a-HfO2 (6.7 OH/nm²), trimethylindium adsorbed on a full inhibitor layer of aniline (bound by aniline + OH* → C6H6N* + H2O; 4.2 per nm²), 1.19 nm² surface unit cell by rev-vdW-DF2//r2SCAN+rVV10 (remark: not checked against measurements; one patch of a glass that a learned potential made) -> adsorption energy of the intact molecule, negative when bound -0.53 eV